1. iPrOH adsorbed on bare α-quartz SiO2(0001), closed by siloxane bridges, coverage 0.70 per nm², intact: ωB97M-V//r²SCAN+rVV10 (remark: not checked against measurements) adsorption energy, defined as E(adsorbate/surface) − E(surface) − E(free adsorbate) -0.35 eV